Computed values

subsurface interstitial H beneath the Mo/Si-terminated tetragonal MoSi2(110) surface, 5 H* per cell, areal density 9.3 nm⁻², weakest-binding one moved to its minimum-energy site 2.15–4.3 Å under the surface, other H* staying adsorbed by r2SCAN+rVV10 on rescaled rev-vdW-DF2 geometries (remark: the same calculation in rev-vdW-DF2 missed its lab check on pure metals; reference state: metastable, as a structure with two adatoms bonded lies lower) -> energy relative to adsorbed H 1.31 eV
interstitial hydrogen just below the aluminum-terminated (100) surface of NiAl, H coverage of 1.5 atoms/nm², most favorable site at most 2.15 Å beneath the surface by BEEF-vdW on rescaled rev-vdW-DF2 geometries (remark: the same calculation in rev-vdW-DF2 missed its lab check on pure metals) -> energy relative to adsorbed H 1.47 eV
interstitial hydrogen impurity just beneath the (100) face of molybdenum, weakest-bound of 12 H_ads per cell (15.1 nm⁻²) taken to its lowest-energy H_sub site ≤ 2.15 Å deep, the rest remaining H_ads by BEEF-vdW on rescaled rev-vdW-DF2 geometries (remark: the same calculation in rev-vdW-DF2 missed its lab check on pure metals) -> energy relative to adsorbed H 0.95 eV
subsurface interstitial H under the Si-terminated PtSi(011) surface, axes b < a < c, the most weakly bound atom of an adsorbed layer of 10.1 H atoms/nm² (8 per cell), with the others left on the surface, most stable site up to 2.37 Å deep by BEEF-vdW on rescaled rev-vdW-DF2 geometries (remark: the same calculation in rev-vdW-DF2 missed its lab check on pure metals; reference state: metastable, as a structure with two adatoms bonded lies lower) -> energy relative to adsorbed H 1.06 eV